Computed values

In experiments on NaSe (P-62m), the formation enthalpy is -194.2 kJ/mol. NaSe in Immm, no. 71 was studied in PET-MAD-S 1.6 (machine-learned potential), where its formation energy equals -0.93 eV per atom.